First-principles data

r2SCAN with semicore states gives an O atom (bonded to 3 In and 1 Zn at 2.03 to 2.39 Å) in amorphous 1:1:2 indium-gallium-zinc oxide (non-defective cell, melt-quench realization 8) (remark: such values missed their lab check; a learned potential made the glass) a quadrupole coupling C_Q of ¹⁷O of 1.99 MHz. LAK on r2SCAN geometries predicts that an O atom (bonded to 3 Ga; 3.36 Å from the defect) at an O vacancy (charge +2; the missing O was bonded to 3 Ga; nearest metals Ga at 1.8 Å, Ga at 1.9 Å, Ga at 2.6 Å, Ga at 3.2 Å and Ga at 3.3 Å) in amorphous ternary oxide containing gallium and zinc in a mole ratio of 5 to 1 (remark: such values missed their lab check; a learned potential made the glass; includes a lasting rearrangement of the glass) has a quadrupole coupling C_Q of ¹⁷O of 4.91 MHz. HSE06 on r2SCAN geometries predicts that an O atom (neighbours Ga at 1.83 Å (which has 4 O), Ga at 1.88 Å (5 O), Ga at 1.91 Å (4 O); 3.2 Å from the defect) at an O vacancy (charge 0; the missing O was bonded to 2 Ga and 1 Zn; nearest metals Ga at 1.5 Å, Ga at 1.6 Å, Zn at 3.3 Å, Ga at 3.3 Å and Ga at 3.5 Å) in amorphous Ga-Zn oxide (Ga:Zn = 2:1) (remark: such values missed their lab check; a learned potential made the glass) has a quadrupole coupling C_Q of ¹⁷O of 4.68 MHz and a field-gradient asymmetry η of 0.37. DFT-r2SCAN gives an O atom (bonded to 3 In and 1 Zn; 2.66 Å from the defect) at an O vacancy holding one H (charge +1; as H on metal; the missing O was bonded to 3 In and 1 Zn; nearest metals In at 2.1 Å, In at 2.2 Å, Zn at 2.6 Å, In at 2.7 Å and Zn at 2.9 Å) in amorphous 3:1:1 indium-gallium-zinc oxide (remark: such values missed their lab check; a learned potential made the glass) a quadrupole coupling C_Q of ¹⁷O of -1.12 MHz and a field-gradient asymmetry η of 0.68. DFT-r2SCAN gives an O atom (bonded to 3 In; to 4 In without the defect; 3.87 Å from the defect) at interstitial H (charge +1; as a hydroxyl; nearest metals Zn at 2.4 Å, In at 2.7 Å, In at 2.8 Å, In at 3.0 Å and In at 3.5 Å) in amorphous ternary oxide containing indium and zinc in a mole ratio of 5 to 1 (remark: such values missed their lab check; a learned potential made the glass) a quadrupole coupling C_Q of ¹⁷O of 2.24 MHz and a field-gradient asymmetry η of 0.49. DFT-r2SCAN gives an O atom (bonded to 2 In and 2 Zn; 3.08 Å from the defect) at an O vacancy (charge +2; the missing O was bonded to 3 In and 1 Zn; nearest metals In at 2.0 Å, Zn at 2.2 Å, In at 2.4 Å, In at 2.5 Å and In at 3.5 Å) in amorphous In-Zn oxide (In:Zn = 1:1) (remark: such values missed their lab check; a learned potential made the glass) a quadrupole coupling C_Q of ¹⁷O of 3.50 MHz and a field-gradient asymmetry η of 0.74. HSE06 on r2SCAN geometries predicts that an O atom (bonded to 3 In and 1 Ga; 2.80 Å from the defect) at an O vacancy holding one H (charge -1; as H on metal; the missing O was bonded to 3 In and 1 Ga; nearest metals Ga at 1.5 Å, In at 2.4 Å, In at 2.4 Å, In at 2.5 Å and Ga at 3.6 Å) in amorphous In-Ga oxide (In:Ga = 1:1) (remark: such values missed their lab check; a learned potential made the glass; it may ionize in a larger cell; metals trap two of the electrons, and in HSE06 such forms are almost never as stable as charge +1) has a quadrupole coupling C_Q of ¹⁷O of -2.08 MHz. LAK on r2SCAN geometries gives an O atom (bonded to 3 Ga; to 1 In and 2 Ga without the defect; 2.64 Å from the defect) at an O vacancy holding two H (charge 0; as two H on metals; the missing O was bonded to 2 In and 1 Ga; nearest metals Ga at 1.8 Å, In at 2.1 Å, In at 2.5 Å, Ga at 3.0 Å and Zn at 3.0 Å) in amorphous 2:3:1 indium-gallium-zinc oxide (remark: such values missed their lab check; a learned potential made the glass; the sign means little, as η is near 1) a quadrupole coupling C_Q of ¹⁷O of 4.12 MHz. LAK on r2SCAN geometries predicts that an O atom (bonded to 1 Ga and 2 Zn; 3.49 Å from the defect) at an O vacancy (charge 0; the missing O was bonded to 1 In, 1 Ga and 1 Zn; nearest metals Ga at 1.7 Å, Zn at 1.9 Å, In at 2.4 Å, Zn at 3.0 Å and Zn at 3.5 Å) in amorphous 4:2:3 indium-gallium-zinc oxide (remark: such values missed their lab check; a learned potential made the glass) has a quadrupole coupling C_Q of ¹⁷O of 3.11 MHz. r2SCAN with semicore states gives an O atom (bonded to 3 Ga at 1.85 to 1.96 Å) in amorphous ternary oxide containing indium and gallium in a mole ratio of 1 to 2 (non-defective cell, melt-quench realization 8) (remark: such values missed their lab check; a learned potential made the glass) a quadrupole coupling C_Q of ¹⁷O of 5.41 MHz. LAK on r2SCAN geometries predicts that an O atom (bonded to 4 Zn; 3.32 Å from the defect) at an O vacancy (charge 0; the missing O was bonded to 1 In and 3 Zn; nearest metals In at 1.8 Å, Zn at 1.9 Å, Zn at 2.1 Å, Zn at 2.7 Å and Zn at 3.7 Å) in amorphous 5:1:6 indium-gallium-zinc oxide (remark: such values missed their lab check; a learned potential made the glass) has a quadrupole coupling C_Q of ¹⁷O of 2.60 MHz. LAK on r2SCAN geometries predicts that an O atom (bonded to 3 In and 1 Ga at 2.00 to 2.34 Å) in amorphous 10:1:1 indium-gallium-zinc oxide (non-defective cell, melt-quench realization 6) (remark: such values missed their lab check; a learned potential made the glass) has a quadrupole coupling C_Q of ¹⁷O of -2.50 MHz.